Calculated properties

HISS run on L10 VPt finished: density of states within about 0.4 eV of the Fermi level = 0.445 states/eV per atom